Calculated properties

compound & system & functional & remark & ¹⁷O quadrupole coupling C_Q (eQV_zz/h) [MHz] \\
\hline
low-density a-InGaZnO$_4$ (ρ = 5.53 g/cm³) & O atom (bonded to 1 In and 2 Ga; 2.93 Å from the defect) at an O vacancy (charge +2; the missing O was bonded to 3 In; nearest metals In at 2.3 Å, In at 2.4 Å, In at 3.0 Å, Ga at 3.5 Å and In at 3.6 Å) & HSE06 on r²SCAN geometries & such values missed their lab check; a learned potential made the glass; includes a lasting rearrangement of the glass & 4.89 \\